crystal	symmetry	system	method	remark	result
CuPt-ordered Ga2AsP	R3m, #160	holes	HSE06 with spin–orbit coupling	-	thermoelectric power at 900 K and a carrier density of 1e+18 cm⁻³ 618 μV K⁻¹; thermoelectric power at 900 K and a carrier density of 1e+19 cm⁻³ 422 μV K⁻¹; thermoelectric power at 900 K and a carrier density of 1e+20 cm⁻³ 241 μV K⁻¹; thermoelectric power at 900 K and a carrier density of 1e+21 cm⁻³ 105 μV K⁻¹
CsBeCrSe3	Cmcm, #63	at T = 300 K	r2SCAN+rVV10	-	wavenumber below which modes carry 50% of the heat in a polycrystal with 100 nm grains 78 1/cm; wavenumber below which modes carry 90% of the heat in a polycrystal with 100 nm grains 181 1/cm
Zn3P2S8	P-4n2	-	r²SCAN	signs depend on the cell's orientation	ionic contribution to the clamped EO tensor element r13 -0.90 pm/V; ionic contribution to the clamped EO tensor element r51 -0.93 pm/V
CsCl-type ruthenium monosilicide	Pm-3m, #221	holes	r2SCAN with spin–orbit coupling	The undoped crystal's own electrons and holes change the coefficient by 10 μV/K or more up to 10²⁰ per cm³ at 300 K, up to 10²¹ at 600 K and up to 10²¹ at 900 K, and the second set's often at heavier doping and lower temperature too. Those values, of which some even have their sign reversed, hang on the overlap, and on giving electrons and holes the same relaxation time. HSE06 gives these bands no gap	thermoelectric power at 600 K and a carrier density of 1e+18 cm⁻³ -11 μV K⁻¹; thermoelectric power at 600 K and a carrier density of 1e+19 cm⁻³ -11 μV K⁻¹; thermoelectric power at 600 K and a carrier density of 1e+20 cm⁻³ -10 μV K⁻¹; thermoelectric power at 600 K and a carrier density of 1e+21 cm⁻³ 2 μV K⁻¹
BaAgAuSiTe4	C2, #5	electrons	r2SCAN with spin–orbit coupling	The undoped crystal's own electrons and holes change the coefficient by 10 μV/K or more up to 10¹⁸ per cm³ at 300 K, up to 10¹⁹ at 600 K and up to 10²⁰ at 900 K, and the second set's often at heavier doping and lower temperature too. Those values, of which some even have their sign reversed, hang on the gap, and on giving electrons and holes the same relaxation time. r2SCAN usually makes a gap too narrow. HSE06 gives these bands a gap of 0.44 eV	thermoelectric power at 900 K and a carrier density of 1e+18 cm⁻³ 12 μV K⁻¹; thermoelectric power at 900 K and a carrier density of 1e+19 cm⁻³ -69 μV K⁻¹; thermoelectric power at 900 K and a carrier density of 1e+20 cm⁻³ -171 μV K⁻¹; thermoelectric power at 900 K and a carrier density of 1e+21 cm⁻³ -72 μV K⁻¹
MgNiPt2O6	Cmmm, #65	at T = 300 K	r2SCAN+U	-	heat-carrier mean free path (median) 140 nm; median group speed of heat-conducting phonon modes 3.4 km s⁻¹; median lifetime of the phonons responsible for heat conduction 35 ps
Bi2O2Se (bismuth oxyselenide)	I4/mmm, #139	-	r2SCAN with spin–orbit coupling	The undoped crystal's own electrons and holes change the coefficient by 10 μV/K or more up to 10¹⁸ per cm³ at 600 K and up to 10¹⁹ at 900 K, and the second set's often at heavier doping and lower temperature too. Those values, of which some even have their sign reversed, hang on the gap, and on giving electrons and holes the same relaxation time. r2SCAN usually makes a gap too narrow. HSE06 gives these bands a gap of 0.82 eV	undoped a-axis Seebeck coefficient at 600 K -210 μV K⁻¹; undoped a-axis Seebeck coefficient at 900 K -151 μV K⁻¹; intrinsic c-axis thermopower at 600 K -472 μV K⁻¹; intrinsic c-axis thermopower at 900 K -316 μV K⁻¹
Ba6N2Te3	R-3c, #167	at T = 300 K	r2SCAN+rVV10	-	heat-carrier mean free path (median) 13 nm; median group speed of heat-conducting phonon modes 1.9 km s⁻¹; median lifetime of the phonons responsible for heat conduction 7.1 ps
MgCd3Te4	P-43m, #215	-	r²SCAN	-	large-polaron binding energy for holes 20 meV; large-polaron binding energy for electrons 9 meV
SrTa2O6	P4/mmm	electrons	HSE06 with spin–orbit coupling	-	thermoelectric power at room temperature and a carrier density of 1e+18 cm⁻³ -465 μV K⁻¹; thermoelectric power at room temperature and a carrier density of 1e+19 cm⁻³ -271 μV K⁻¹; thermoelectric power at room temperature and a carrier density of 1e+20 cm⁻³ -103 μV K⁻¹; thermoelectric power at room temperature and a carrier density of 1e+21 cm⁻³ -22 μV K⁻¹
CaPt2AlSi	P4/nmm	-	r²SCAN	-	DOS(E_F) (with SOC) 0.54 per eV per atom; atomisation energy per atom including spin-orbit effects 5.19 eV/atom
LaCr(PO4)2	P-3, #147	at T = 300 K	r2SCAN+U	-	κ_ph ∥ a 2.7 W/mK; κ_ph ∥ b 2.7 W/mK; κ_lat (c axis) 2.3 W/mK